First-principles data

bare Ru(0001), surface Ru atom (bonded to 9 Ru, and to S of the adsorbate; level with the adsorbate-free surface's top heavy atom; one of 2 alike) beside intact adsorbed SF4, coverage 0.99 per nm² / RPBE ΔSCF on r2SCAN+rVV10 geometries (remark: its lab check passed, but had no case like this; at best metastable, as a reacted form is lower) / binding energy E$_{b}$ of the ruthenium 3d5/2 level with respect to the Fermi energy after calibration to one experimental line: 279.63 eV / Ru 3d5/2 chemical shift referenced to the substrate's own Ru 3d5/2 line: -0.37 eV